Simulation summary

| compound | space group | system | functional | nearest-neighbour N–Zr distance, charge state -1 [Å] | off-centre displacement of the N atom at charge -1 [Å] |
|---|---|---|---|---|---|
| hafnium zirconate | P2₁ | N_{O}, an ordered alloy, on the 2a site with 2 Zr + 1 Hf + 1 O neighbours at a mean 2.21 Å | HSE06 | 1.99 | 0.02 |